Calculated properties

| Formula | System | Method | Remark | High-frequency dielectric constant perpendicular to the c axis | ion-clamped dielectric constant parallel to c |
|---|---|---|---|---|---|
| cadmium-doped wurtzite ZnO (8.33% of cation sites) | (0001) film at -1% biaxial strain, one quasi-random Zn44Cd4O48 cell | r2SCAN meta-GGA | the same calculation in r2SCAN+rVV10 missed its lab check | 4.51 | 4.62 |